Simulation summary

V9MoW (space group Cm, #8), at p = 3 GPa / r2SCAN / volume per atom: 13.5 A^3/atom